Simulation summary

formula	theory	remark	barrier height ΦBn [eV]	barrier height ΦBp [eV]
LaZn(100) contact on CaO(100)	r²SCAN+rVV10 with HSE06 band edges	this method failed a lab check: a barrier's change between two metals on one substrate	1.68	3.63